* O vacancy near the interface of HfO2 on SiO2 on Si(001), 2.8 Å into the amorphous HfO2 from interface 3, the second interface of SiO2 with HfO2, at a site bonded to 4 Hf: HISS (remark: one site in one model; a metastable level in HSE06; the defect moves or rebonds away from this site; a nearby site is lower; a lower state of another sort isn't counted; a lower structure may be missing; the same calculation in HSE06 missed its lab check) Fermi energy relative to the Si VBM at which charge states +2 and +1 are equally stable 1.33 eV
* O vacancy close to the Si(110)/SiO2 interface, 2.4 Å into the amorphous SiO2 from interface 1, at a site bonded to 2 Si: HSE06 hybrid DFT (remark: one site in one model; a metastable level; not converged with the cell's size; this method missed its lab check) Fermi energy relative to the Si VBM at which charge states +2 and +1 are equally stable 0.44 eV, E_CBM(Si) − ε(+2/+1) 0.69 eV, E(+2/+1) − EV, with EV of amorphous SiO2 3.97 eV, energy from the +2/+1 transition level up to the amorphous SiO2 CBM 3.50 eV